## BiSc3S6 [P21/m]
DFT-HSE06 results
computed minimum vertical gap between the valence and conduction bands: 2.43 eV
mass density: 4.27 g cm⁻³
E_hull (compound itself excluded from the hull): 49 meV per atom

## Lu2O2(CN2) [P-3m1], temperature: 300
DFT-HSE06 results
largest principal value of the lattice thermal conductivity tensor at 300 K (HSE06, phonon BTE): 6.84 W/(m K)
HSE06-BTE average κ_lat at 300 K with no isotope scattering: 6.39 W/(m K)
fractional four-phonon scattering rate Γ4/Γ_tot of heat-carrying phonons at 300 K from the HSE06 Boltzmann transport equation (BTE): 13.8 %
phonon mean free path at 50% cumulative lattice thermal conductivity at 300 K (BTE, HSE06): 21.4 nm
aa component of the lattice thermal conductivity tensor at 300 K (phonon Boltzmann equation, DFT-HSE06): 6.84 W/(m K)
lattice contribution to the thermal conductivity along b at 300 K (Boltzmann transport, HSE06 hybrid functional): 6.84 W/(m K)

## Zn2TeS [Cm]
Boltzmann equation in r2SCAN results
coherence fraction κC/(κP + κC) at 300 K from r2SCAN BTE calculations: 0.82 %
highest-to-lowest directional ratio of lattice thermal conductivity κl at 300 K obtained by solving the BTE with r2SCAN force constants: 1.27
lowest principal lattice thermal conductivity at 300 K from the phonon Boltzmann equation with r2SCAN force constants: 9.62 W/(m K)
average relative linewidth ⟨Γ/ω⟩ at 300 K from the r2SCAN phonon Boltzmann equation: 1.69 %
avg. lattice thermal conductivity (LTC) at 300 K with the r2SCAN meta-GGA: 10.9 W/(m K)

## calcium metavanadate (CaV2O6) [C2/m], temperature: 300
DFT-HSE06 results
largest principal value of the lattice thermal conductivity tensor at 300 K (HSE06, phonon BTE): 5.88 W/(m K)
HSE06-BTE average κ_lat at 300 K with no isotope scattering: 3.65 W/(m K)
fractional four-phonon scattering rate Γ4/Γ_tot of heat-carrying phonons at 300 K from the HSE06 Boltzmann transport equation (BTE): 27.8 %
phonon mean free path at 50% cumulative lattice thermal conductivity at 300 K (BTE, HSE06): 4.9 nm
aa component of the lattice thermal conductivity tensor at 300 K (phonon Boltzmann equation, DFT-HSE06): 2.07 W/(m K)
lattice contribution to the thermal conductivity along b at 300 K (Boltzmann transport, HSE06 hybrid functional): 5.88 W/(m K)

## PKU-5 (Al4B6O15)
DFT-HSE06 results
computed energy gap: 7.76 eV

## tricalcium uranate (Ca3UO6) [R-3]
Boltzmann equation in r2SCAN results
coherence fraction κC/(κP + κC) at 300 K from r2SCAN BTE calculations: 6.84 %
highest-to-lowest directional ratio of lattice thermal conductivity κl at 300 K obtained by solving the BTE with r2SCAN force constants: 1.05
lowest directional κL at 300 K (r2SCAN): 6.00 W/(m K)
average relative linewidth ⟨Γ/ω⟩ at 300 K from the r2SCAN phonon Boltzmann equation: 1.63 %
κl,avg (300 K, phonon BTE, r2SCAN): 6.20 W/(m K)

## Y3Se4 [Cmmm]
DFT-r2SCAN results
V/N: 27.0 Å3/atom

## GeS [Cmcm]
r2SCAN+D4 results
mass density: 3.59 g cm⁻³
E_hull (compound itself excluded from the hull): 27 meV per atom
observed: GeS (amorphous): density 3.31 g/cm³